DFT results

According to r2SCAN meta-GGA, tetragonal RhCaGeSi2 [#107] has a lattice constant a of 4.181 Å, a unit-cell edge length c of 10.19 Å, a density of 5.064 g/cm3, an average nearest-neighbor distance of 2.515 Å and a minimum interatomic distance of 2.347 Å.